Simulation summary

compound & symmetry & method & volume [Å³/atom] \\
\hline
ordered Cd$_{0.5}$Hg$_{0.5}$Se & #123 & PBEsol & 23 \\